Relaxed structures from a DFT study of N on O's site next to a vacancy of Sc in Sc2O3 (Ia-3)

They can include metastable forms, forms that only their symmetry keeps from distorting, and reference structures, such as a clean host or a free molecule. Many lattices were held, and may come from another functional. Learned potentials proposed many of the starting structures, and made any amorphous part.

A supercell with the defect (1 N, 47 O and 31 Sc atoms, charge +1, net moment 1 μB), relaxed in r2SCAN:
79
Lattice="0 9.8337 0 0 0 -9.8337 -9.8337 0 0" pbc="T T T"
Sc -4.977 0.004 -9.811
Sc -0.047 0.053 -9.784
Sc -2.465 2.151 -9.827
Sc -9.771 4.884 -9.812
Sc -2.523 7.071 -9.766
Sc -7.356 7.665 -9.818
O -6.327 1.278 -8.88
O -3.525 3.621 -8.906
O -8.437 6.199 -8.881
O -1.419 8.569 -8.826
O -0.963 1.421 -8.562
O -8.895 3.523 -8.565
O -3.994 6.303 -8.558
O -5.883 8.413 -8.56
O -6.207 3.969 -8.461
O -1.296 5.866 -8.49
O -8.556 8.891 -8.485
O -3.64 0.947 -8.447
Sc -4.925 2.459 -7.722
Sc -0.003 7.369 -7.723
Sc -7.718 4.913 -7.351
Sc -2.805 4.887 -7.401
Sc -7.002 9.805 -7.379
Sc -2.142 0.014 -7.334
Sc -0.009 2.51 -7.024
Sc -4.966 7.351 -7.025
O -8.514 0.95 -6.369
O -1.298 3.971 -6.338
O -6.227 5.843 -6.295
O -3.645 8.863 -6.33
O -5.832 1.368 -6.202
O -3.973 3.511 -6.213
O -8.912 6.329 -6.23
O -0.954 8.445 -6.1
O -8.439 3.612 -5.89
O -3.567 6.177 -5.926
O -6.281 8.537 -5.863
O -1.357 1.283 -5.841
Sc -9.655 0.025 -5.054
Sc -2.494 7.562 -5.001
Sc -7.344 2.138 -4.938
Sc -2.437 2.811 -4.921
Sc -4.933 4.907 -4.932
Sc -9.83 4.99 -4.874
Sc -7.448 7.02 -4.854
Sc -4.89 9.812 -4.932
O -8.388 8.654 -4.059
O -6.269 3.606 -3.994
O -1.514 6.134 -4.044
O -3.499 1.275 -3.949
O -8.893 1.417 -3.671
O -8.402 5.661 -3.669
O -0.943 3.518 -3.635
O -5.787 6.335 -3.626
O -3.744 8.435 -3.595
O -6.19 0.921 -3.53
O -3.622 3.979 -3.525
Sc -4.917 2.471 -2.831
Sc -7.735 9.823 -2.557
Sc -7.016 4.919 -2.489
Sc -2.113 4.946 -2.545
Sc -2.905 0.067 -2.331
Sc -9.823 2.484 -2.137
Sc -4.9 7.359 -2.106
N -0.482 7.77 -1.788
O -1.301 0.926 -1.457
O -8.523 3.954 -1.386
O -3.556 5.896 -1.375
O -6.301 8.858 -1.397
O -4 1.389 -1.272
O -5.839 3.497 -1.295
O -0.76 6.536 -1.272
O -9.126 8.248 -1.286
O -8.47 1.225 -0.956
O -1.372 3.694 -0.949
O -6.273 6.195 -0.937
O -3.598 8.573 -0.885
Sc -7.368 2.786 -0.019
Sc -4.913 4.898 -0.018

A supercell with the defect (1 N, 47 O and 31 Sc atoms, charge +1, net moment 1 μB), relaxed in HSE06:
79
Lattice="0 9.8337 0 0 0 -9.8337 -9.8337 0 0" pbc="T T T"
Sc -4.981 0.005 -9.808
Sc -0.049 0.053 -9.784
Sc -2.467 2.154 -9.825
Sc -9.771 4.886 -9.812
Sc -2.525 7.075 -9.764
Sc -7.356 7.661 -9.815
O -6.328 1.278 -8.876
O -3.526 3.622 -8.901
O -8.437 6.198 -8.878
O -1.421 8.571 -8.823
O -0.967 1.419 -8.563
O -8.893 3.526 -8.568
O -3.992 6.301 -8.556
O -5.886 8.415 -8.559
O -6.207 3.965 -8.463
O -1.297 5.87 -8.49
O -8.557 8.888 -8.487
O -3.642 0.951 -8.447
Sc -4.925 2.46 -7.72
Sc -0.003 7.368 -7.723
Sc -7.716 4.913 -7.352
Sc -2.804 4.888 -7.398
Sc -7.003 9.806 -7.38
Sc -2.145 0.014 -7.334
Sc -0.009 2.509 -7.028
Sc -4.965 7.351 -7.025
O -8.511 0.955 -6.372
O -1.299 3.964 -6.338
O -6.226 5.845 -6.294
O -3.643 8.859 -6.325
O -5.833 1.366 -6.201
O -3.971 3.513 -6.213
O -8.912 6.326 -6.235
O -0.957 8.448 -6.101
O -8.439 3.608 -5.899
O -3.57 6.178 -5.927
O -6.276 8.537 -5.868
O -1.354 1.28 -5.845
Sc -9.648 0.024 -5.063
Sc -2.494 7.559 -5.001
Sc -7.344 2.141 -4.94
Sc -2.436 2.808 -4.922
Sc -4.932 4.908 -4.932
Sc -9.828 4.985 -4.879
Sc -7.446 7.017 -4.859
Sc -4.891 9.813 -4.933
O -1.518 6.126 -4.053
O -8.382 8.657 -4.067
O -6.265 3.603 -3.992
O -3.5 1.274 -3.943
O -8.893 1.412 -3.674
O -8.389 5.648 -3.685
O -0.946 3.519 -3.635
O -5.787 6.333 -3.624
O -3.732 8.436 -3.59
O -6.189 0.923 -3.532
O -3.622 3.974 -3.528
Sc -4.918 2.471 -2.83
Sc -2.117 4.944 -2.551
Sc -7.733 9.824 -2.564
Sc -7.016 4.917 -2.49
Sc -2.913 0.068 -2.325
Sc -9.826 2.483 -2.139
Sc -4.901 7.357 -2.104
N -0.477 7.768 -1.767
O -1.308 0.931 -1.454
O -8.524 3.95 -1.383
O -3.551 5.9 -1.372
O -6.309 8.853 -1.396
O -4.003 1.388 -1.269
O -5.842 3.501 -1.295
O -0.757 6.549 -1.259
O -9.136 8.244 -1.275
O -8.474 1.224 -0.963
O -1.37 3.696 -0.954
O -6.267 6.194 -0.938
O -3.608 8.574 -0.883
Sc -7.369 2.785 -0.019
Sc -4.912 4.898 -0.016

A supercell with the defect (1 N, 47 O and 31 Sc atoms, charge +1, net moment 1 μB), relaxed in PBEsol:
79
Lattice="0 9.8337 0 0 0 -9.8337 -9.8337 0 0" pbc="T T T"
Sc -4.979 0.005 -9.81
Sc -0.056 0.047 -9.79
Sc -2.466 2.147 -9.825
Sc -9.771 4.88 -9.809
Sc -2.523 7.071 -9.766
Sc -7.353 7.669 -9.811
O -6.326 1.278 -8.876
O -3.526 3.622 -8.904
O -8.439 6.2 -8.877
O -1.419 8.569 -8.815
O -0.964 1.416 -8.564
O -8.892 3.525 -8.567
O -3.992 6.301 -8.559
O -5.883 8.416 -8.559
O -6.207 3.966 -8.466
O -1.296 5.869 -8.488
O -8.557 8.889 -8.487
O -3.639 0.951 -8.45
Sc -4.924 2.459 -7.727
Sc -0.003 7.368 -7.725
Sc -7.721 4.912 -7.353
Sc -2.809 4.887 -7.403
Sc -6.997 9.805 -7.38
Sc -2.137 0.012 -7.331
Sc -0.01 2.509 -7.023
Sc -4.965 7.352 -7.021
O -8.51 0.953 -6.37
O -1.3 3.964 -6.339
O -6.227 5.845 -6.293
O -3.645 8.86 -6.326
O -5.83 1.365 -6.202
O -3.972 3.515 -6.215
O -8.912 6.324 -6.23
O -0.957 8.447 -6.099
O -8.44 3.608 -5.899
O -3.568 6.177 -5.929
O -6.276 8.537 -5.868
O -1.353 1.283 -5.845
Sc -9.648 0.026 -5.06
Sc -2.497 7.563 -5.001
Sc -7.342 2.135 -4.941
Sc -2.437 2.813 -4.925
Sc -4.934 4.906 -4.935
Sc -9.831 4.985 -4.88
Sc -7.446 7.011 -4.858
Sc -4.889 9.81 -4.933
O -8.377 8.657 -4.066
O -6.266 3.604 -3.996
O -1.515 6.126 -4.049
O -3.503 1.276 -3.944
O -8.892 1.415 -3.675
O -8.391 5.643 -3.684
O -0.946 3.518 -3.636
O -5.789 6.329 -3.624
O -3.74 8.437 -3.594
O -6.19 0.924 -3.535
O -3.622 3.976 -3.531
Sc -4.917 2.47 -2.837
Sc -2.117 4.94 -2.552
Sc -7.732 9.828 -2.565
Sc -7.007 4.917 -2.491
Sc -2.911 0.07 -2.325
Sc -9.824 2.486 -2.131
Sc -4.902 7.359 -2.1
N -0.499 7.788 -1.726
O -1.309 0.939 -1.451
O -8.522 3.95 -1.382
O -3.555 5.9 -1.373
O -6.304 8.856 -1.393
O -4.004 1.387 -1.271
O -5.838 3.5 -1.297
O -0.753 6.536 -1.264
O -9.118 8.241 -1.285
O -8.474 1.223 -0.962
O -1.369 3.697 -0.953
O -6.268 6.195 -0.937
O -3.606 8.574 -0.883
Sc -7.367 2.789 -0.021
Sc -4.911 4.898 -0.019

A supercell with the defect (1 N, 47 O and 31 Sc atoms, charge +1, net moment 1 μB), relaxed in RPBE:
79
Lattice="0 9.8337 0 0 0 -9.8337 -9.8337 0 0" pbc="T T T"
Sc -4.977 0.005 -9.813
Sc -0.046 0.053 -9.787
Sc -2.464 2.152 -9.831
Sc -9.77 4.882 -9.813
Sc -2.522 7.07 -9.767
Sc -7.356 7.667 -9.82
O -6.336 1.274 -8.878
O -3.516 3.623 -8.908
O -8.43 6.197 -8.884
O -1.427 8.573 -8.827
O -0.959 1.429 -8.569
O -8.898 3.515 -8.569
O -3.997 6.31 -8.559
O -5.88 8.405 -8.562
O -6.203 3.972 -8.452
O -1.291 5.864 -8.484
O -8.56 8.894 -8.482
O -3.644 0.944 -8.442
Sc -4.925 2.458 -7.72
Sc -0.004 7.372 -7.722
Sc -7.718 4.913 -7.35
Sc -2.803 4.887 -7.401
Sc -7.003 9.802 -7.376
Sc -2.145 0.015 -7.333
Sc -0.01 2.509 -7.021
Sc -4.966 7.35 -7.021
O -8.523 0.942 -6.374
O -1.293 3.976 -6.342
O -6.223 5.839 -6.299
O -3.65 8.865 -6.335
O -5.827 1.372 -6.194
O -3.976 3.504 -6.208
O -8.914 6.337 -6.225
O -0.952 8.438 -6.097
O -8.431 3.612 -5.887
O -3.555 6.173 -5.921
O -6.292 8.539 -5.853
O -1.37 1.278 -5.836
Sc -9.665 0.02 -5.047
Sc -2.486 7.564 -4.996
Sc -7.345 2.134 -4.936
Sc -2.437 2.812 -4.92
Sc -4.934 4.907 -4.931
Sc -9.827 4.993 -4.87
Sc -4.888 9.808 -4.926
Sc -7.454 7.023 -4.847
O -8.407 8.644 -4.051
O -3.485 1.268 -3.951
O -6.279 3.609 -3.995
O -1.502 6.143 -4.039
O -8.9 1.42 -3.673
O -0.937 3.515 -3.638
O -8.417 5.675 -3.644
O -5.787 6.348 -3.631
O -3.732 8.426 -3.591
O -6.186 0.913 -3.52
O -3.625 3.983 -3.516
Sc -4.915 2.467 -2.832
Sc -7.74 9.819 -2.557
Sc -7.016 4.922 -2.488
Sc -2.11 4.951 -2.544
Sc -2.891 0.061 -2.335
Sc -9.821 2.486 -2.138
Sc -4.899 7.362 -2.105
N -0.492 7.781 -1.803
O -1.286 0.922 -1.478
O -8.524 3.956 -1.392
O -3.56 5.894 -1.38
O -6.296 8.857 -1.406
O -3.996 1.391 -1.273
O -5.832 3.487 -1.29
O -0.762 6.535 -1.291
O -9.121 8.251 -1.309
O -8.455 1.22 -0.953
O -1.38 3.699 -0.948
O -6.279 6.19 -0.934
O -3.59 8.577 -0.878
Sc -7.366 2.784 -0.019
Sc -4.911 4.897 -0.019
